amorphous SiO2 with 4.1 OH/nm², 1,2-ethanedithiol adsorbed, 1.45 nm² cell by transition-state theory on rev-vdW-DF2//r2SCAN+rVV10 (remark: not checked against measurements; one patch of a glass that a learned potential made; the slab has a lower form) => Arrhenius activation energy of molecular desorption (250 °C) 0.78 eV, log10 of the rate constant of molecular desorption in s⁻¹ (150 °C) 7.3, log10 of the rate constant of molecular desorption in s⁻¹ (250 °C) 9.1, log10 of the rate constant of molecular desorption in s⁻¹ (350 °C) 10.2, log10 of the rate constant of molecular desorption in s⁻¹ (450 °C) 11.1
(0001)-oriented Ru with a (2×2) superstructure of hcp-bound O (one O per four surface Ru atoms), bis(ethylcyclopentadienyl)ruthenium adsorbed, 1.01 nm² cell by transition-state theory on optB88-vdW//r2SCAN+rVV10 (remark: not checked against measurements; crowded by its periodic images) => Arrhenius activation energy of molecular desorption (250 °C) 1.34 eV, log10 of the rate constant of molecular desorption in s⁻¹ (150 °C) 1.9, log10 of the rate constant of molecular desorption in s⁻¹ (250 °C) 5.0, log10 of the rate constant of molecular desorption in s⁻¹ (350 °C) 7.0, log10 of the rate constant of molecular desorption in s⁻¹ (450 °C) 8.5